Simulation summary

r2SCAN+rVV10 run on MgZnO2 in P4/mmm, tetragonal finished: net magnetic moment = 0.00 μB/atom
GGA-PBE run on sphalerite-type CdTe finished: net magnetic moment = 0.00 μB/atom
band-to-band tunnelling in the simulated diode, from HSE06-matched PBE bands run on 0.5 µm of AlGaAs2, doped to 1e15 cm⁻³ (remark: an upper limit) finished: log10 of the tunnelling current at breakdown = -20 A/cm²
HSE06+D3 run on chalcopyrite LiGaSe2 finished: formation energy = -1.05 eV/atom
r²SCAN run on AuAlS2 in I-42d, tetragonal finished: density = 5.74 g/cm³, energy above competing phases = 146 meV/atom, cohesive energy = 3.94 eV/atom
VASP (PBE, k-mesh) run on OV⁰ in 3C-SiC with side C+C+C finished: zero-phonon line = 0.8501 eV, Huang-Rhys factor S = 0.503, radiative lifetime = 132 ns
r²SCAN run on Tm2Mo2C3 in C2/m, monoclinic finished: density = 9.37 g/cm³, energy above competing phases = 36 meV/atom, states at Fermi level = 0.33 per eV per atom
r²SCAN run on cubic Na2WO4 finished: net magnetic moment = 0.00 μB/atom
band alignment in G0W0 (on r2SCAN's bands) run on HfNF in Fmmm, (001) surface finished: ionisation energy by G0W0 at the most stable face = 8.65 eV, electron affinity by G0W0 = 5.35 eV
r²SCAN run on V3Zn2Al7 in P4/mmm finished: density = 4.61 g/cm³, energy above competing phases = 4 meV/atom, cohesive energy = 3.79 eV/atom, states at Fermi level = 0.30 per eV per atom
VASP (PBEsol with hybrid band edges) run on lithium-doped CuI (10^20.7 cm⁻³) codoped with silver (10^19.5 cm⁻³) and grown at T = 300 °C with anion share 1 finished: log10 of the holes per cm³ = 19.37, log10 of the compensating charge per cm³ = 17.47, log10 of the solubility per cm³ = 21.36, supersaturation = -0.0755 eV
HSE06 run on threefold vacancy beside Zr and Al in polar HfO2 at Δμ(O) = −2 eV (remark: Fermi level 2 eV below the conduction edge) finished: formation energy = 4.04 eV
r²SCAN run on L12 HfPt3, no spin finished: formation energy = -1.16 eV/atom; vs experiment: HfPt3 (P63/mmc): formation enthalpy -513 kJ/mol, or -1.33 eV/atom (298 K)
HSE06 run on NbPSe in Immm finished: computed band gap = 0.00 eV
r²SCAN run on BeAl2O4 in P-3m1, trigonal, (11-20) surface finished: surface energy = 2.08 J/m2
B3LYP-D3(BJ) run on HF with trifluoroacetic acid, 255 °C, 7000 Pa (remark: the pressure is the additive's, beside 1,000 Pa of HF) finished: helper's saddle energy on nitride = -0.45 eV, helper's saddle energy on oxide = 0.26 eV